Simulation summary

amorphous Y2Si2O7, reaction Y-O + NH3 → Y-NH2 + H-O of one molecule with one Y-O bond, at one 2.39 Å bond picked for a low transition state, with the attacked Y bonded to 8 O, and the leaving O to 1 Si and 2 Y at angles of 92° and 112° to the bond
functional: r2SCAN+rVV10
remark: a learned potential made the glass; other bonds change too
zero-point contribution to the precursor-state energy (referenced to the gas-phase molecule and pristine glass): 0.15 eV
zero-point vibrational energy (ZPVE) correction to the saddle-point energy relative to the free molecule and the gas-free glass: 0.00 eV
zero-point contribution to the energy of reaction (referenced to the isolated molecule and pristine glass): 0.12 eV

amorphous silicon nitride with excess silicon and 13 at.% incorporated H (SiN:H, simulated as Si52N56H16), reaction Si-Si + H2 → Si-H + H-Si of one molecule with one Si-Si bond, one 2.37 Å bond taken for a low-energy product, attacked Si (3 N and 1 Si neighbours) and leaving Si (3 N and 1 Si neighbours at 98°, 98° and 117° to the bond)
functional: r2SCAN+rVV10
remark: the glass is a bond-switching model
zero-point contribution to the precursor-state energy (referenced to the gas-phase molecule and pristine glass): 0.07 eV
zero-point contribution to the energy of reaction (referenced to the isolated molecule and pristine glass): 0.22 eV

amorphous As2Se3, reaction Se-Se + HCl → Se-Cl + H-Se of one molecule with one Se-Se bond, at one 2.35 Å bond picked for a low transition state and for a low product, with the attacked Se bonded to 1 Se and 1 As, and the leaving Se to 1 Se and 1 As at an angle of 92° to the bond
functional: r2SCAN+rVV10
remark: a learned potential made the glass
zero-point contribution to the precursor-state energy (referenced to the gas-phase molecule and pristine glass): 0.04 eV
zero-point contribution to the energy of reaction (referenced to the isolated molecule and pristine glass): 0.04 eV

amorphous SiOCN with 11% H (modelled as Si40O40N18C10H14), reaction Si-C + HCl → Si-Cl + H-C of one molecule with one Si-C bond, at one 2.03 Å bond picked for a low transition state, with the attacked Si bonded to 1 O, 1 N and 2 C, and the leaving C to 4 Si at angles of 99°, 115° and 116° to the bond
functional: r2SCAN+rVV10
remark: the glass is a bond-switching model
zero-point contribution to the precursor-state energy (referenced to the gas-phase molecule and pristine glass): 0.05 eV
zero-point contribution to the energy of reaction (referenced to the isolated molecule and pristine glass): 0.17 eV

glassy SnO2, reaction Sn-O + H2O → Sn-OH + H-O of one molecule with one Sn-O bond, attack on the Sn of an SnO5 unit at one 1.93 Å bond chosen for a low saddle point, leaving O shared by 2 Sn with a bridging angle of 128°
functional: r2SCAN+rVV10
remark: a learned potential made the glass
zero-point contribution to the precursor-state energy (referenced to the gas-phase molecule and pristine glass): 0.08 eV

glassy GeS2, reaction S-S + CH3OH → S-OCH3 + H-S of one molecule with one S-S bond, one selected 2.06 Å bond with a low TS, the attacked S bonded to 1 S and 1 Ge, the leaving S bonded to 1 S and 1 Ge at 93° to the bond
functional: r2SCAN+rVV10
remark: a learned potential made the glass
zero-point contribution to the precursor-state energy (referenced to the gas-phase molecule and pristine glass): 0.05 eV
zero-point contribution to the energy of reaction (referenced to the isolated molecule and pristine glass): -0.03 eV

a-Si:H with 10 at.% H (H12Si108 model), reaction Si-H + H2S → Si-SH + H2 of one molecule with one Si-H bond, one bond, 1.49 Å, low-TS site, attacked Si: 1 H, 3 Si, leaving H: 1 Si
functional: r2SCAN+rVV10
remark: a learned potential made the glass; some cells of the glass have a lower form
zero-point contribution to the precursor-state energy (referenced to the gas-phase molecule and pristine glass): 0.05 eV
zero-point contribution to the reaction energy (referenced to the isolated molecule and the empty glass, by-product in the gas phase): -0.09 eV

low-density a-SiO2, reaction Si-O + HCl → Si-Cl + H-O of one molecule with one Si-O bond, attack on the Si of an SiO4 unit at one 1.62 Å bond chosen for a low saddle point, leaving O shared by 2 Si with a bridging angle of 129°
functional: r2SCAN+rVV10
remark: the glass is a bond-switching model
zero-point contribution to the precursor-state energy (referenced to the gas-phase molecule and pristine glass): 0.04 eV

glassy LaAlO3, reaction Al-O + H2 → Al-H + H-O of one molecule with one Al-O bond, one site chosen for a low-lying TS, bond length 1.76 Å, attacked Al neighbors: 4 O, leaving O neighbors: 1 Al + 3 La, angles to the bond: 84°, 123°, 131°
functional: r2SCAN+rVV10
remark: a learned potential made the glass; other bonds change too
zero-point contribution to the precursor-state energy (referenced to the gas-phase molecule and pristine glass): 0.14 eV

BPSG (Si28B6P4O75 model, Si:B:P = 14:3:2), reaction Si-O + HCl → Si-Cl + H-O of one molecule with one Si-O bond, one site selected for a low-lying product, d(Si–O) = 1.6 Å, ∠Si–O–B = 140°, attacked Si with 4 O neighbors, leaving O with 1 B and 1 Si
functional: r2SCAN+rVV10
remark: the glass is a bond-switching model
zero-point contribution to the precursor-state energy (referenced to the gas-phase molecule and pristine glass): 0.06 eV
zero-point contribution to the energy of reaction (referenced to the isolated molecule and pristine glass): 0.16 eV

porous organosilicate glass (SiCOH) with two methyl groups to three Si (modelled as Si27C18O45H54), reaction Si-O + CH3OH → Si-OCH3 + H-O of one molecule with one Si-O bond, at one 1.63 Å bond picked for a low product, with the attacked Si bonded to 3 O and 1 C, and the leaving O to 2 Si at an angle of 138° to the bond
functional: r2SCAN+rVV10
remark: the glass is a bond-switching model
zero-point contribution to the precursor-state energy (referenced to the gas-phase molecule and pristine glass): 0.04 eV
zero-point contribution to the energy of reaction (referenced to the isolated molecule and pristine glass): 0.05 eV

glassy InGaZnO4, reaction In-O + H2S → In-SH + H-O of one molecule with one In-O bond, one site picked for a low TS, d(In–O) = 2.09 Å, CN(attacked In) = 5 O, CN(leaving O) = 1 Zn + 2 In, angles to the bond at O = 93°, 132°
functional: r2SCAN+rVV10
remark: a learned potential made the glass; other bonds change too; includes a lasting rearrangement of the glass
zero-point contribution to the precursor-state energy (referenced to the gas-phase molecule and pristine glass): 0.14 eV